Relaxed structures from a DFT study of interstitial H near the interface of HfO2/SiO2 on Si(001)

They can include metastable forms and reference structures, such as a clean host or a free molecule. Learned potentials proposed many of the starting structures, and made any amorphous part.

A periodic cell (H9Hf66O260Si244, net moment 1 μB), relaxed in HSE06:
579
Lattice="10.8885 10.8885 0 -10.8885 10.8885 0 1.0762 -0.3654 37.9438" pbc="T T T"
O -2.56 8.113 0.216
O -8.027 13.613 0.16
O 2.867 13.613 0.16
O -2.561 18.998 0.218
Si -1.416 9.265 0.268
Si -6.849 14.735 0.293
Si 4.041 14.739 0.293
Si -1.417 20.149 0.274
Si 1.604 1.725 0.422
Si 2.015 7.051 0.381
Si -6.779 9.384 0.427
Si 4.113 9.388 0.432
Si 1.606 12.618 0.428
Si 2.011 17.935 0.375
Si -3.676 6.971 0.5
Si -3.679 17.858 0.505
Si -1.703 3.57 0.623
Si -3.374 12.681 0.58
Si 7.513 12.683 0.585
Si -1.704 14.46 0.623
Si 0.251 8.146 1.549
Si -8.054 10.938 1.623
Si 2.836 10.941 1.625
Si 0.251 19.03 1.551
Si 3.034 5.457 1.721
Si -5.248 8.19 1.746
Si -2.399 10.902 1.717
Si 8.488 10.901 1.719
Si -5.21 13.664 1.663
Si 5.679 13.668 1.665
Si 3.032 16.347 1.72
Si -2.571 5.384 1.804
Si 5.641 8.191 1.751
Si -2.573 16.27 1.807
Si 0.109 2.758 1.857
Si 0.108 13.65 1.859
Si -1.095 6.793 2.996
Si -9.355 9.531 2.998
Si 1.534 9.533 2.998
Si -3.85 9.569 3.046
Si 7.038 9.569 3.049
Si -6.612 12.263 2.979
Si 4.277 12.266 2.98
Si -1.096 17.679 2.998
Si 1.565 4.156 3.068
Si -6.542 6.799 3.124
Si 4.347 6.798 3.127
Si 1.565 15.046 3.069
Si -1.099 1.289 3.192
Si -3.958 4.108 3.159
Si -1.099 12.179 3.191
Si -3.96 14.993 3.159
Si -2.536 2.706 4.433
Si 0.217 5.486 4.437
Si -7.973 8.188 4.382
Si -2.479 8.162 4.366
Si 2.916 8.189 4.382
Si -5.254 10.913 4.381
Si 5.634 10.914 4.382
Si -7.956 13.625 4.375
Si -2.536 13.594 4.433
Si 2.931 13.626 4.375
Si 0.217 16.374 4.439
Si -2.479 19.05 4.368
Si -5.243 5.466 4.533
Si -10.628 10.832 4.493
Si 0.261 10.834 4.492
Si -5.242 16.353 4.534
Si -1.153 4.09 5.766
Si 4.254 4.079 5.798
Si -3.829 6.834 5.797
Si 1.571 6.844 5.774
Si -6.6 9.541 5.755
Si -1.149 9.496 5.788
Si 4.288 9.541 5.755
Si -9.28 12.257 5.781
Si -3.904 12.25 5.774
Si 1.608 12.258 5.781
Si 6.984 12.251 5.774
Si -1.154 14.977 5.767
Si 4.253 14.969 5.796
Si -3.828 17.721 5.798
Si 1.571 17.732 5.774
Si -1.149 20.383 5.79
Si 0.215 2.725 7.123
Si 2.913 5.471 7.126
Si -5.225 8.189 7.129
Si 5.663 8.189 7.129
Si -2.522 10.885 7.104
Si 8.364 10.883 7.104
Si -5.249 13.615 7.132
Si 0.215 13.614 7.124
Si 5.637 13.616 7.13
Si 2.911 16.359 7.128
Si -2.495 5.447 7.155
Si 0.209 8.157 7.156
Si -7.935 10.903 7.152
Si 2.953 10.904 7.152
Si -2.494 16.334 7.157
Si 0.208 19.044 7.158
Si -1.173 1.36 8.463
Si -3.891 4.081 8.485
Si 1.562 4.114 8.476
Si -6.594 6.808 8.48
Si -1.144 6.806 8.524
Si 4.296 6.809 8.481
Si -9.317 9.526 8.488
Si -3.859 9.546 8.489
Si 1.571 9.529 8.488
Si 7.027 9.545 8.49
Si -1.171 12.249 8.466
Si -6.573 12.265 8.513
Si 4.314 12.265 8.513
Si -3.888 14.969 8.488
Si 1.561 15.001 8.479
Si -1.144 17.693 8.527
Si 2.954 2.784 9.821
Si -5.242 5.444 9.849
Si -7.937 8.178 9.847
Si 2.952 8.181 9.846
Si 0.168 10.867 9.818
Si 11.056 10.865 9.814
Si -2.54 13.595 9.845
Si 8.344 13.593 9.839
Si 2.952 13.67 9.825
Si 0.21 5.441 9.869
Si 5.649 5.445 9.85
Si -2.521 8.177 9.864
Si 8.365 8.175 9.866
Si -5.192 10.91 9.856
Si 5.693 10.91 9.857
Si 0.21 16.327 9.874
Si 1.561 1.378 11.05
Si 1.56 12.267 11.061
Si -1.208 4.086 11.172
Si -3.901 6.817 11.201
Si 1.583 6.821 11.201
Si 6.987 6.816 11.208
Si -6.53 9.53 11.181
Si 4.355 9.533 11.186
Si 9.703 9.535 11.25
Si -1.203 14.973 11.185
Si 1.584 17.706 11.205
Si 4.315 4.104 11.256
Si -1.184 9.537 11.251
Si -3.862 12.245 11.274
Si 7.024 12.244 11.272
Si 4.313 14.991 11.257
Si 0.165 2.652 12.401
Si -7.917 10.976 12.375
Si 2.967 10.973 12.388
Si 0.172 13.541 12.421
Si -2.55 5.466 12.551
Si 2.962 5.516 12.586
Si -5.206 8.176 12.618
Si 0.217 8.172 12.562
Si 5.681 8.18 12.621
Si -5.214 13.617 12.642
Si 5.673 13.615 12.642
Si -2.549 16.354 12.562
Si 2.962 16.4 12.593
Si 0.216 19.059 12.562
Si -2.56 10.847 12.684
Si 8.326 10.846 12.681
Si 1.518 4.043 13.67
Si -9.217 9.606 13.708
Si 1.666 9.603 13.725
Si 1.527 14.93 13.697
Si -1.164 6.818 13.913
Si -6.614 12.203 13.91
Si -1.106 12.209 13.911
Si 4.275 12.203 13.917
Si 9.783 12.212 13.898
Si -1.16 17.707 13.923
Si -6.633 6.913 14.031
Si 4.248 6.92 14.031
Si -3.878 15.01 14.005
Si 7.014 15.013 13.995
Si -3.888 9.477 14.136
Si 7.002 9.477 14.141
Si 2.607 2.523 15.03
Si 0.041 5.178 15.04
Si 0.561 0.185 15.121
Si 0.557 11.069 15.143
Si 2.615 13.405 15.057
Si 0.039 16.065 15.055
Si -2.168 2.969 15.157
Si -7.612 8.77 15.181
Si 3.275 8.775 15.2
Si -5.798 10.4 15.21
Si 5.093 10.4 15.216
Si -2.171 13.853 15.172
Si -5.03 5.757 15.297
Si 5.852 5.764 15.292
Si -2.654 7.845 15.452
Si 8.237 7.845 15.463
O 1.558 1.394 15.577
O -1.051 4.081 15.64
O 1.558 12.278 15.585
O 7.057 6.762 15.749
O -1.057 14.969 15.65
O -3.83 6.761 15.753
H 0.831 5.798 16.125
H 0.82 16.684 16.147
O 3.018 3.373 16.353
O 3.031 14.212 16.402
O 0.313 10.245 16.54
O -2.732 13.084 16.5
O 8.151 13.094 16.483
O 0.302 21.118 16.506
H -5.523 10.823 16.613
H 5.371 10.825 16.617
O 2.48 19.521 16.639
O 5.122 5.394 16.699
O 2.49 8.654 16.667
O 5.143 16.249 16.704
O -1.986 8.106 16.937
O -1.998 18.983 16.959
Si 1.285 9.364 17.514
Si 1.277 20.239 17.478
Si 2.563 3.412 17.902
Si 2.569 14.277 17.95
O -4.437 14.42 17.898
O 6.44 14.375 17.936
O -0.864 5.932 17.968
Si -3.043 13.604 17.999
Si 7.855 13.592 17.991
O -0.867 16.816 17.998
O 1.047 4.009 18.054
Si 5.299 4.642 18.105
O 1.051 14.88 18.075
Si 5.308 15.512 18.12
Si -1.105 7.519 18.179
O 0.334 8.255 18.202
Si -1.103 18.405 18.195
O 0.336 19.139 18.189
O -1.686 3.495 18.46
O -8.251 12.802 18.47
O -1.686 14.376 18.476
O 3.804 4.215 18.596
Si -0.41 4.512 18.622
O -8.932 10.27 18.617
O 2.651 12.799 18.573
O 3.81 15.104 18.62
Si -0.406 15.391 18.64
O 1.964 10.267 18.669
O 7.526 12.346 18.938
O -3.429 12.39 18.965
O -4.939 5.553 19.281
O 5.921 5.568 19.279
Si -8.844 11.665 19.425
Si 2.055 11.646 19.515
O -1.87 7.75 19.617
O -1.839 18.67 19.646
O 0.545 1.275 19.824
O 0.553 12.143 19.895
O -4.234 10.069 19.954
O 6.677 10.067 19.974
O -0.205 4.742 20.196
Si -3.369 11.421 20.244
Si 7.552 11.421 20.247
O -0.199 15.62 20.213
O -1.774 11.133 20.435
O 9.14 11.127 20.489
Si -4.52 5.176 20.801
O -7.949 11.506 20.752
Si -4.534 16.078 20.795
O 2.924 11.458 20.857
Si -0.468 1.032 21.034
O -3.091 4.502 21.096
Si -0.518 11.91 21.053
O -3.095 15.425 21.077
Si -1.704 7.983 21.217
Hf -4.927 8.784 21.268
Hf 5.972 8.798 21.291
Si -1.71 18.886 21.251
O -5.635 15.047 21.422
O 5.239 15.058 21.421
O -4.52 6.637 21.514
O 6.34 6.657 21.5
O -6.784 8.174 21.553
O -0.542 8.936 21.619
O -3.828 12.073 21.639
O 7.06 12.104 21.616
O 3.148 16.628 21.608
O 3.239 5.778 21.675
O -0.603 19.87 21.726
Hf -1.194 4.466 21.815
Hf -1.21 15.342 21.818
O -0.835 2.409 21.883
O 4.131 8.245 21.892
O -0.88 13.296 21.889
O -3.051 8.538 22.029
O 7.81 8.546 22.044
O 2.812 3.173 22.114
O -1.586 6.567 22.064
O 2.81 14.011 22.117
Si 3.814 15.252 22.115
O -1.595 17.461 22.071
O 1.543 18.655 22.089
Si 3.863 4.376 22.177
O 1.54 7.709 22.168
Si 3.006 18.11 22.241
O 0.277 0.311 22.286
O 0.123 11.162 22.342
Si 3.001 7.201 22.384
O -5.478 10.199 22.584
O 5.39 10.273 22.568
Hf -7.788 11.95 22.651
Hf 3.128 11.923 22.767
O 0.368 4.807 23.139
Hf 0.679 9.242 23.139
O 0.359 15.697 23.128
Hf 0.737 20.151 23.131
Hf -3.324 6.665 23.323
O -8.224 9.995 23.266
O 2.579 9.966 23.294
Hf -3.34 17.522 23.327
Hf -4.318 11.713 23.53
Hf 6.566 11.743 23.502
O -6.067 12.752 23.515
O 4.881 12.84 23.566
O 1.627 1.834 23.737
O 1.57 12.7 23.711
O 3.833 4.574 23.839
O 3.794 15.48 23.776
O -4.446 15.897 23.837
Hf -0.423 1.565 23.926
O -2.046 4.863 23.944
O -4.422 5.043 23.873
O -2.059 15.757 23.941
O 3.365 18.133 23.912
O -5.045 7.617 24.026
O 5.858 7.612 24.046
Hf -0.478 12.425 23.953
O -2.498 12.873 24.009
O 8.415 12.858 23.989
O 3.336 7.209 24.052
Hf 4.435 9.201 24.129
Hf 1.804 14.71 24.149
Hf 1.826 3.851 24.166
Hf -6.435 9.255 24.212
O 0.571 18.74 24.65
Hf -0.476 6.038 24.728
O 0.543 7.842 24.67
O 10.691 10.648 24.722
Hf -0.485 16.937 24.695
O -2.194 7.431 24.809
O -0.27 10.616 24.752
O -2.174 18.337 24.768
O -4.603 10.144 24.9
O 6.233 10.162 24.877
Hf 4.918 16.8 24.868
Hf 5.015 5.924 24.999
Hf -3.421 14.493 25.021
Hf 7.494 14.481 24.994
O 3.722 11.231 25.067
O -7.086 11.147 25.191
O 0.103 13.954 25.245
O 0.112 3.059 25.25
O 1.371 5.502 25.43
O 1.354 16.374 25.416
O -4.385 12.608 25.474
O 6.57 12.582 25.51
Hf -6.406 13.115 25.656
Hf 4.528 13.089 25.709
O 2.677 3.06 25.896
O 2.71 13.919 25.864
O 5.584 14.931 25.944
Hf 2.134 7.329 26.023
O -7.224 8.687 26.025
O 3.689 8.783 26.019
O -5.336 14.921 25.961
Hf 2.104 18.203 26.022
O 6.687 6.316 26.326
O -4.377 6.427 26.38
O 3.735 6.043 26.52
O 8.67 9.784 26.5
O 3.726 16.916 26.464
O -1.049 6.035 26.621
O -2.308 9.793 26.613
O -1.087 16.917 26.589
Hf 6.896 10.662 26.715
H -4.825 7.184 26.815
Hf 8.327 7.604 26.774
Hf -2.479 7.701 26.824
Hf -0.406 10.453 26.811
Hf 10.607 10.465 26.788
Hf -4.306 10.644 26.838
O 1.542 0.78 26.924
O -2.906 3.807 26.881
O 1.266 9.145 26.88
Hf 3.01 10.486 26.906
O 1.461 11.687 26.869
O -2.922 14.673 26.908
O 1.31 20.016 26.911
Hf -7.751 10.422 26.999
O -0.922 1.477 27.057
O -0.949 12.376 27.054
Hf 0.972 2.706 27.17
Hf 0.925 13.615 27.15
O 4.674 11.816 27.353
O -6.215 12.048 27.394
O -4.28 8.662 27.576
O 6.537 8.883 27.57
Hf 6.495 15.742 27.944
Hf -4.371 15.881 27.9
O -0.884 7.966 28.047
O -0.905 18.827 28.036
O 1.925 6.912 28.072
O 1.906 17.768 28.062
O -0.499 3.929 28.209
O -3.654 12.078 28.182
O 7.264 12.051 28.159
O -0.507 14.82 28.193
O 2.256 3.793 28.343
O 2.247 14.678 28.305
Hf -2.042 13.4 28.372
Hf 8.891 13.405 28.377
Hf 3.392 5.493 28.52
O -2.858 6.169 28.509
O 4.904 14.558 28.503
Hf 3.362 16.363 28.472
O -2.847 17.097 28.54
O 4.905 3.832 28.551
Hf -0.914 16.761 28.746
Hf -0.923 5.868 28.754
O -5.673 6.391 28.813
O 5.212 6.486 28.84
O 2.807 9.71 28.863
O -0.249 10.345 28.894
O 10.628 10.344 28.867
Hf 0.869 8.537 28.987
O -8.137 9.701 28.97
Hf 0.822 19.415 29.004
Hf 5.584 12.715 29.215
Hf -5.298 12.894 29.165
O 0.922 1.887 29.389
Hf -5.092 8.329 29.408
Hf 5.769 8.399 29.394
O 0.923 12.783 29.375
O -3.588 14.404 29.41
O 7.31 14.383 29.399
O -5.465 10.442 29.537
O 5.395 10.539 29.686
O -7.116 12.42 29.94
O 3.709 12.397 29.907
O 0.176 6.973 30.124
O 0.183 17.824 30.127
Hf 2.362 2.981 30.224
Hf 2.364 13.883 30.198
O -1.626 12.779 30.263
O 9.252 12.77 30.258
O 2.879 5.133 30.395
O -3.489 8.205 30.403
O 7.371 8.243 30.389
O 2.893 16.02 30.36
Hf -7.207 10.389 30.542
Hf 3.566 10.379 30.547
Hf 0.004 11.405 30.588
Hf 10.899 11.378 30.595
O -1.334 4.659 30.77
O -1.334 15.546 30.768
O -6.415 8.505 30.939
O 4.424 8.526 30.917
O 0.978 9.385 30.891
O 0.828 20.256 30.912
O 5.864 13.384 31.242
O -5.019 13.422 31.252
Hf -2.957 14.15 31.403
Hf 7.936 14.141 31.403
O 1.952 0.851 31.605
O 1.946 11.754 31.627
O 1.074 3.699 31.687
O 1.081 14.592 31.668
Si -0.292 4.513 31.986
Si -3.154 8.421 31.965
Si 7.711 8.428 31.954
O 3.534 14.306 32.046
Si -0.292 15.391 31.98
O 3.52 3.407 32.076
O -3.811 4.932 32.09
Hf 0.301 7.887 32.144
O -3.796 15.836 32.105
O -1.687 7.88 32.217
O -1.726 18.738 32.214
Hf 0.26 18.754 32.161
O 2.418 7.233 32.274
O -3.419 9.968 32.327
O 7.481 9.975 32.333
O -1.004 10.992 32.277
O 9.887 11.032 32.297
O 2.414 18.121 32.262
Hf 2.53 5.206 32.474
Si -6.047 13.503 32.516
Si 4.839 13.502 32.513
Hf 2.53 16.096 32.456
O 0.368 5.834 32.62
O -3.059 12.613 32.636
O 7.82 12.622 32.648
O 0.367 16.706 32.629
O -7.66 9.853 32.702
O 3.217 9.86 32.727
O -4.346 7.599 32.791
O 6.508 7.613 32.776
Si -2.47 11.151 32.93
Si 8.419 11.162 32.942
O -6.627 12.017 32.867
O 4.248 12.033 32.893
O 4.742 5.969 32.958
Hf -6.82 7.967 32.982
Hf 4.076 7.976 32.978
Si -8.138 11.373 32.992
Si 2.744 11.382 33.015
O 4.752 16.861 32.96
O -1.101 3.611 33.1
Si -4.488 5.95 33.11
Si 6.389 5.959 33.111
O -1.091 14.484 33.095
O 0.316 8.723 33.944
O -5.45 14.2 33.862
O 5.432 14.209 33.856
O 0.293 19.609 33.949
O 1.936 0.787 34.315
O 1.921 11.686 34.331
O 2.449 5.226 34.434
O 2.455 16.114 34.416
O -3.677 5.83 34.519
O -3.701 16.749 34.528
O -2.615 10.968 34.553
O 8.267 10.974 34.562
Si -0.887 3.443 34.757
O 3.436 7.636 34.833
Si -0.892 14.334 34.754
O 3.422 18.525 34.835
O 0.634 2.88 35.101
O 0.631 13.785 35.111
O 3.496 2.526 35.345
O -1.236 4.912 35.318
O -1.612 7.461 35.257
O -2.082 13.398 35.273
O 3.491 13.428 35.349
O 8.807 13.403 35.277
O -1.26 15.802 35.304
O -1.625 18.353 35.269
Si -0.121 8.144 35.374
Si -5.769 13.678 35.387
Si 5.115 13.689 35.385
Si 2.451 17.356 35.446
Si -0.131 19.026 35.381
Si 1.967 1.947 35.456
Si -2.387 6.06 35.491
Si 2.461 6.475 35.452
O -4.676 12.46 35.526
O 6.209 12.473 35.526
Si 1.962 12.85 35.467
Si -2.404 16.953 35.495
Si -3.064 12.137 35.57
Si 7.819 12.146 35.576
O 0.957 7.002 35.746
O 0.943 17.875 35.735
O -0.083 9.222 36.619
O -5.447 14.677 36.636
O 5.438 14.687 36.634
O -0.077 20.102 36.625
O 1.881 1.248 36.914
O 2.882 5.905 36.915
O 1.878 12.149 36.923
O 2.871 16.788 36.91
O -3.019 6.003 36.984
O -3.026 16.887 36.992
O -2.731 11.682 37.072
O 8.149 11.688 37.078
H -0.149 3.625 37.236
H -5.06 9.591 37.159
H 5.834 9.594 37.164
H -0.153 14.522 37.237
O -6.788 7.889 37.902
O 4.103 7.894 37.907
